First-principles data

[MACE-MPA-0 (machine-learned potential)] BaSrTa4O12 (space group P2/m, No. 10) (remark: doubtful: the cell and its end members may not have kept one structure): ΔE_mix vs. Pbam BaTa2O6 and Pbam SrTa2O6 = 3.722 meV per atom